First-principles data

[EV93] ordered PdTe0.5Se1.5 in Pc, #7, (010) biaxial strain, ε = -0.75%: density of states within about 0.4 eV of the Fermi level = 0.585 states/eV per atom
[WC+SOC] hcp Ta in P63/mmc (remark: doubtful): mean Fermi velocity = 4.263 10⁵ m/s
[PBEsol] RhFe3Hf4 in Pmmm, #47: volume = 15.3 Å³ per atom
[PBEsol] wurtzite cadmium(II) sulfide in P6_3mc, #186, +4.5% shear, axes [0001] and [11-20]: energy relative to the unstrained cell = 2.352 meV/atom, shear stress = 0.671 GPa
[BEEF-vdW] Al2NbZr3C2 in P3m1, #156, (0001) biaxial strain, ε = +1%: volume = 16.8 Å³ per atom
[HSE06] CoIrLu2 in P4/mmm, #123, pressure: 10 GPa: net moment = 0.15 μB per atom
[HSE06] VAu3Te4 in P-42m, #111: calculated band gap = 0.00 eV
[MACE-MPA-0 (machine-learned potential)] SrPdAs2O6 in R3m: volume = 17.3 Å³ per atom
[PBEsol] Ni2LaGe in Cmcm, #63, (001) biaxial strain, ε = +1.6%: density of states within about 0.2 eV of the Fermi level = 0.730 states/eV per atom, energy relative to the unstrained cell = 3.803 meV/atom, mean in-plane stress, positive in tension = 2.308 GPa
[PET-OMat-S (machine-learned potential)] CrNb4 in I4/m, #87: energy of formation = 0.08 eV per atom
[BEEF-vdW] NiTaTe5 in Cmcm, #63: volume = 28.3 Å³ per atom
[SevenNet-l3i5 (machine-learned potential)] In3Au3Ni3Pd in P3m1, #156: energy of formation = -0.14 eV per atom
[HSE06] β-cristobalite silicon dioxide in I-42d, #122, +2.25% shear, axes [100] and [001]: mean electron mass = 0.56 electron masses [lab value: SiO2 (amorphous): electron mass 0.5 m_e (film, tunnelling effective mass, thermally grown thin oxide, Fowler-Nordheim tunnelling)]
[r2SCAN] ZnSrOTe in P6_3mc, #186: calculated smallest direct gap = 2.476 eV
[MACE-MPA-0 (machine-learned potential)] Ga3BP4 in I-42m, #121, pressure: 6 GPa: volume = 17.1 Å³ per atom
[HSE06] AgZnCdTlS4 in Ama2: calculated band gap = 1.39 eV
[PBEsol] SnIn7Pt4Rh2 in Pm, #6, -0.8% [100] uniaxial strain: density of states within about 0.4 eV of the Fermi level = 0.487 states/eV per atom, energy relative to the unstrained cell = 0.143 meV/atom, uniaxial stress, positive in tension = -0.183 GPa
[SCAN] LiScPdGe in P-43m (remark: doubtful: it includes the strain energy of another functional's geometry): energy of formation = -0.62 eV per atom
[LDA] Ta2MoSe3Te3 in P3m1, #156, using the MoPt2Se3Te3 cell parameters: density of states within about 0.2 eV of the Fermi level = 0.726 states/eV per atom
[r2SCAN] AlIn2YN4 in C2/m, #12: mean electron mass = 0.16 electron masses
[rVV10] Pt4NbSe8Te2 in P3m1, #156, (0001) biaxial strain, ε = +2.4%: volume = 23.5 Å³ per atom
[MS1] Ga4AlNP4 in R3m, #160 (remark: doubtful: it includes the strain energy of another functional's geometry): energy of formation = -0.40 eV per atom
[HSE06] PuNaKCl6 in Cm, #8, (001) biaxial strain, ε = +3%: net moment = 0.44 μB per atom
[r2SCAN] Au2Ta in Cmmm, #65: volume = 17.6 Å³ per atom